{"compound": "orthorhombic Ba₄AsBr₅", "space_group": "Immm", "method": "PBEsol", "bulk modulus [GPa]": 23}
{"compound": "monoclinic Au₈In", "space_group": "C2/m", "method": "PET-MAD-S 1.6 (machine-learned potential)", "bulk modulus [GPa]": 111}
{"compound": "tetragonal Y₃Co₂Ni", "space_group": "P4/mmm", "method": "PBEsol", "bulk modulus [GPa]": 93}
{"compound": "rhombohedral Cs₃Al₂GaBi₃H₃", "space_group": "R3", "method": "PBEsol", "bulk modulus [GPa]": 24}
{"compound": "orthorhombic BaSrCu₂Ge₆", "space_group": "Amm2", "method": "PBEsol", "bulk modulus [GPa]": 71}
{"compound": "monoclinic ordered HgSe₀.₅S₀.₅", "space_group": "P2₁/m", "method": "r2SCAN+D3(BJ)", "bulk modulus [GPa]": 23}
{"compound": "MnRuBi3P", "space_group": "Pm", "method": "MACE-MPA-0 (machine-learned potential)", "remark": "not the ground state", "bulk modulus [GPa]": 57}
{"compound": "hexagonal CaNi₄Ga₆", "space_group": "P-6m2", "method": "PBEsol", "bulk modulus [GPa]": 118}
{"compound": "trigonal MnFe₂Ni", "space_group": "P3m1", "method": "MEAM (force field)", "bulk modulus [GPa]": 167}
{"compound": "monoclinic Ni₂V₂O₇", "space_group": "C2/m", "method": "PET-OMat-S (machine-learned potential)", "bulk modulus [GPa]": 120}
{"compound": "ScMoO2", "space_group": "R-3m", "method": "CHGNet 0.3.0 (machine-learned potential)", "bulk modulus [GPa]": 94}
{"compound": "rhombohedral MgZnPt₃Si", "space_group": "R3m", "method": "r2SCAN", "bulk modulus [GPa]": 172}